DFT results

* AuCdGaY [F-43m]: HSE06 G_VRH 25.24 GPa, polycrystalline Young's modulus (Hill) 68.53 GPa, C11 100.7 GPa, C12 70.18 GPa, C44 35.37 GPa, Poisson's ratio (Voigt–Reuss–Hill average) 0.358
* PtTaTl [F-43m]: PBEsol G_VRH 57.66 GPa, polycrystalline Young's modulus (Hill) 155.6 GPa, C11 235.5 GPa, C12 139.6 GPa, C44 65.24 GPa
* B3N2P [P3m1]: GFN1-xTB (tight binding) G_VRH 221.1 GPa, polycrystalline Young's modulus (Hill) 519.6 GPa, C11 554.3 GPa, C12 89.74 GPa, C13 107.8 GPa
* Zr4HfRu [P4/mmm]: PET-MAD-S 1.6 (machine-learned potential) G_VRH 44.71 GPa, polycrystalline Young's modulus (Hill) 115.1 GPa, C11 177.5 GPa, C12 55.71 GPa, C13 62.84 GPa, C33 111.5 GPa